Simulation summary

* Ag3Li in No. 194, +2% equibiaxial strain in (0001): PET-OMat-S (machine-learned potential) mean atomic volume 17.5 A^3/atom